compound; system; functional; remark; computed largest Eg near the Fermi energy [eV]; computed highest occupied to lowest unoccupied eigenvalue gap [eV]; total spin moment ms of the cell [Bohr magnetons]; highest spin moment of any atom [Bohr magnetons]
WTe2; Ta_{W} in a sheet, 14.3% Ta; HSE06; doubtful: the moment doesn't fit the electron count, so bands are partly filled on this k-mesh; 1.306; 0.000; 0.500; 0.062